Calculated properties

Formula, Space group, Case, Theory, Remark, Result
Cu2MgS2, "R-3m, #166", -, r2SCAN meta-GGA, -, atomic volume 15.7 A^3/atom
LaAuS3, P21/m, -, r2SCAN meta-GGA, -, formation energy -1.28 eV/atom
BiLi2LuTe4, "P2/m, #10", -, DFT (PBEsol), without LO-TO splitting, highest phonon wavenumber at q = 0 (without LO–TO splitting) 218 cm⁻¹
GaN2Nb, "P3m1, #156", -, PET-MAD-S 1.6 (machine-learned potential), without LO-TO splitting, highest phonon wavenumber at q = 0 (without LO–TO splitting) 722 cm⁻¹
InAlBSb3, Cm, -, vdW-DF3-opt2, -, N(E) within ~0.4 eV of EF 0.113 states/eV per atom
LaSb2SrZn2, "P-3m1, #164", -, r2SCAN meta-GGA, -, atomic volume 27.3 A^3/atom
K3SeTaTe3, "R3m, #160", -, DFT-LDA, -, atomic volume 33.7 A^3/atom
CaF6W, "Fm-3m, #225", -, MS-PBEl, -, formation energy -2.69 eV/atom
CsSnSb, R3m, -, DFT (PBEsol), without LO-TO splitting, highest phonon wavenumber at q = 0 (without LO–TO splitting) 168 cm⁻¹
Ge5SSe2Te2, "R3m, #160", -, DFT (PBEsol), -, cell length a 3.992 Å; unit-cell parameter c 49.95 Å; D_calc 5.840 g/cc; mean nearest-neighbor separation 2.714 Å
β-cristobalite silica, "I-42d, #122", +4.5% (110) biaxial strain, optB88-vdW, -, lowest optical phonon frequency at Γ (imaginary shown as negative) 127.8 cm⁻¹
Mg4Mn4Si3Ge, I4mm, -, r²SCAN+rVV10, not the ground state, N(E) within ~0.4 eV of EF 0.503 states/eV per atom; spin polarization near EF -17.84 %; maximum site-projected spin moment 2.616 μ_B
CuNiSrZn, "R3m, #160", -, rVV10, -, N(E) within ~0.2 eV of EF 0.483 states/eV per atom; avg. Fermi velocity vF 5.102 10⁵ m/s
Hf3TiP4, P3m1, -, HSE06 hybrid DFT, -, lowest optical phonon frequency at Γ (imaginary shown as negative) 89.91 cm⁻¹
CaAuF5, P-1, +0.5% biaxial strain in the (001) plane, DD-RSH-CAM, -, computed min. direct gap 8.924 eV
AlF2GaS2, "Pm, #6", -, r²SCAN+rVV10, -, atomic volume 19.0 A^3/atom
ClSbTe, "C2/m, #12", -, HSE06+D3(BJ), -, computed min. direct gap 1.515 eV
IrRhTaZn, "I-4m2, #119", -, SevenNet-l3i5 (machine-learned potential), -, lowest optical phonon frequency at Γ (imaginary shown as negative) 62.86 cm⁻¹
Ag2AlCa2, "Immm, #71", -, r2SCAN meta-GGA, -, atomic volume 23.9 A^3/atom
As2O2S, "C2/c, #15", -, DFT (PBEsol), without LO-TO splitting, highest phonon wavenumber at q = 0 (without LO–TO splitting) 649 cm⁻¹
AlBAs2, P-4m2, +0.5% biaxial strain in the (001) plane, PET-OMAD-S+D3(BJ) (machine-learned potential), -, mean phonon thermal conductivity κph at a temperature of 300 K 75.99 W m⁻¹ K⁻¹; phonon thermal conductivity κph in the plane normal to c at 300 K 83.67 W m⁻¹ K⁻¹; c-axis lattice thermal conductivity at 300 K 60.61 W m⁻¹ K⁻¹; directionally averaged lattice thermal conductivity at 300 K without isotope scattering 76.98 W m⁻¹ K⁻¹
Cd3Mg3O8Zn2, "P4mm, #99", -, DFT (PBEsol), -, atomic volume 11.0 A^3/atom
AlCl6Cs2Li, "Fm-3m, #225", -, DD-r²SCANH, -, computed min. direct gap 7.316 eV
NiPtSi2Ti2, "Pmn2_1, #31", same cell size and shape as Ti2PtPdSi2, DFT (PBEsol), "doubtful: the average over energy may be far from the value at the Fermi level itself, and can even change the other way", N(E) within ~0.4 eV of EF 0.533 states/eV per atom
Cu2Y2Zn, "Immm, #71", -, DFT (PBEsol), -, lowest optical phonon frequency at Γ (imaginary shown as negative) 107.2 cm⁻¹; electron-phonon coupling parameter 0.741; mean free path le of conduction electrons at 300 K 3.202 nm
BaYCuSe3, Cmcm, -2% biaxial strain in the (001) plane, r2SCAN meta-GGA, -, energy difference ΔE with respect to the unstrained lattice 7.675 meV per atom; mean in-plane stress σ∥ (positive = tensile) -2.455 GPa
zeta′-Au5Sn, -, P = 10 GPa, HSE06 hybrid DFT, without LO-TO splitting, highest phonon wavenumber at q = 0 (without LO–TO splitting) 158 cm⁻¹
BiLiRuZr, "F-43m, #216", same cell size and shape as LiZrRuSb, HSE06 hybrid DFT, -, computed band gap 1.54 eV
Sb2Se2Te, R-3m, +1.5% shear strain between [11-20] and [0001], rVV10, without LO-TO splitting, highest phonon wavenumber at q = 0 (without LO–TO splitting) 178 cm⁻¹
delta′-NbN, P63/mmc, at 2.5 GPa, mBEEF, -, N(E) within ~0.2 eV of EF 0.185 states/eV per atom; avg. Fermi velocity vF 4.710 10⁵ m/s
ClI5Ir2P3Rh, "Cm, #8", -, r²SCAN+D3(BJ), -, D_calc 6.957 g/cc; mean nearest-neighbor separation 2.449 Å; cell length a 6.392 Å; lattice constant b 11.06 Å; unit-cell parameter c 8.438 Å; lattice parameter β (conventional cell) 90.12 deg
NiAu3, P4/mmm, -4.5% biaxial strain in the (001) plane, r²SCAN+rVV10, -, computed band gap 0.00 eV